First-principles data

## CoBe3 [Pm-3m]
r2SCAN results
formation energy: -0.17 eV/atom

## Cs2HfO3 [Cmcm]
r²SCANh results
computed band gap: 5.37 eV